[r²SCAN+rVV10] C14H10Cl2N2O (P-1): average electron effective mass = 9.00 m_e